Computed values

crystal & space group & case & method & remark & result \\
\hline
La2AsTe & R-3m, #166 & - & HSE06 hybrid DFT & - & computed energy band gap 0.00 eV \\
(110)-oriented TiPdZn2 surface & F-43m, #216 & 8.6 Å thin film & DFT (PBEsol) & - & electronic density of states near the Fermi level (within about 0.2 eV) 0.652 states/eV per atom \\
TaPtZn2 & P4mm & (110) surface, 4.0 Å film & HSE06 hybrid DFT & - & computed energy band gap 0.00 eV \\
(100)-oriented SrRhGe3 surface & I4mm, #107 & 4.4 Å thin film & r2SCAN meta-GGA & - & work function 3.87 eV \\
Zn5Se4Te & Imm2, #44 & neutral zinc self-interstitial (Zn_i), 30-atom cell, chemical potentials of the pure elements & MACE-MPA-0 (machine-learned potential) & - & formation enthalpy 1.99 eV \\
Cd3Mg2S4Se & Imm2, #44 & - & SevenNet-l3i5 (machine-learned potential) & - & mean atomic volume 20.4 Å³/atom \\
Ba3SrTa2O9 & P63/m & - & r²SCANh & - & computed widest band gap in the vicinity of the Fermi level 5.511 eV; computed E_gap (HOMO-LUMO) 5.511 eV \\
Y3CuAl3Si2 & P-62m & (10-10) surface, 5.9 Å film & r²SCAN+SOC & - & surface energy 1.27 J/m^2 \\
(010)-oriented BeZnTe2 surface & Cm, #8 & 10.3 Å thin film & DFT (PBEsol) & - & surface energy 0.40 J/m^2 \\
(10-10)-oriented KCoCl3 surface & P63/mmc, #194 & 11.8 Å thin film & SCAN+rVV10 & doubtful: it includes the strain energy of another functional's geometry & surface energy 0.11 J/m^2 \\
(110)-oriented V8Au surface & I4/mmm, #139 & 12.5 Å thin film & rev-vdW-DF2 & doubtful: it includes the strain energy of another functional's geometry & surface energy 3.23 J/m^2 \\
V6Ni3Pt & Amm2 & - & r2SCAN meta-GGA & - & average distance from Pt to its 12 nearest neighbors 2.619 Å \\
(11-20)-oriented PdAuIn surface & R-3m, #166 & 6.6 Å thin film & DFT (PBEsol) & - & work function 4.57 eV \\
(100)-oriented MgMnCu2S4 surface & I-42m, #121 & 10.6 Å thin film & DFT (PBEsol) & - & work function 5.10 eV \\
InClBr2 & C2, #5 & atomically thin sheet, 2 ML & HSEsol & - & conduction band minimum below the vacuum level 4.12 eV \\
(11-20)-oriented Cd3HgS2Se2 surface & R3m, #160 & 4.2 Å thin film & DFT-LDA & - & conduction band minimum below the vacuum level 4.14 eV \\
(100)-oriented MoCoP surface & Pnma, #62 & 5.7 Å thin film & HISS & doubtful: it includes the strain energy of another functional's geometry & surface energy 3.43 J/m^2 \\
Sr3Ag8In3 & C2/m & - & r²SCAN+SOC & - & electronic density of states near the Fermi level (within about 0.4 eV) 0.432 states/eV per atom \\
Ti4Pd4Zn & I4/mmm & (001) surface, 3.8 Å film & DFT (PBEsol) & - & surface energy 1.95 J/m^2 \\
LaBi2O4I & P4/mmm, #123 & substitutional tin on the bismuth site (Sn_Bi), 1/8 substitution & DFT-LDA & doubtful & computed widest band gap in the vicinity of the Fermi level 0.348 eV \\
V7Cr & I4/mmm, #139 & - & r2SCAN meta-GGA & - & formation energy from the elements 0.02 eV/atom \\
WGeSi & I4mm, #107 & neutral oxygen in an interstitial position (O_i), 36-atom cell, chemical potentials of the pure elements & HSE06 hybrid DFT & doubtful: it includes the strain energy of another functional's geometry & formation enthalpy 1.89 eV \\
PdAgZn2 & P4/mmm, #123 & - & r2SCAN meta-GGA & - & computed energy band gap 0.00 eV \\
BaLaNO & Pmc21, #26 & substitutional phosphorus on the nitrogen site (P_N), 12.5% P-doped & evGW0@PBEsol & - & computed widest band gap in the vicinity of the Fermi level 1.836 eV; computed E_gap (HOMO-LUMO) 1.836 eV \\
Pb3SSe2 & P-1 & - & r2SCAN meta-GGA & - & unit-cell parameter a 4.323 Å; unit-cell parameter b 7.479 Å; cell length c 11.43 Å \\
BaMg2AgGe & I4mm, #107 & substitutional zinc on the germanium site (Zn_Ge), 1/5 substitution & DFT (PBEsol) & - & electronic density of states near the Fermi level (within about 0.4 eV) 0.518 states/eV per atom \\
(110)-oriented RhGaSb surface & F-43m, #216 & 10.8 Å thin film & DFT (PBEsol) & - & surface energy 1.00 J/m^2 \\
PdTl2Cl6 & Fm-3m & - & PET-MAD-S 1.6 (machine-learned potential) & - & bulk modulus B_0 18 GPa \\
Sr2CaAg3 & P-3m1 & (10-10) surface, 9.3 Å film & SOGGA & - & work function 2.71 eV \\
Ba3SrNb2O9 & P-3m1, #164 & substitutional lutetium on the niobium site (Lu_Nb), 1/4 substitution & HSE06 hybrid DFT & - & computed widest band gap in the vicinity of the Fermi level 2.030 eV; computed E_gap (HOMO-LUMO) 1.567 eV; total spin moment m_s of the cell 2 μB; maximum local spin moment 0.654 μB \\
(11-20)-oriented Ir2CoPt surface & R3m, #160 & 8.1 Å thin film & HSE06 hybrid DFT & - & electronic density of states near the Fermi level (within about 0.2 eV) 0.510 states/eV per atom; spin polarisation in the vicinity of the Fermi level 11.19 %; maximum local spin moment 2.468 μB \\
Cs2AgAuTe2 & P-6m2 & - & r2SCAN meta-GGA & - & unit-cell parameter a 4.794 Å; cell length c 11.26 Å; density ρ 6.118 g/cm³; mean NN distance 3.160 Å; minimum atomic pair distance r_min 2.768 Å \\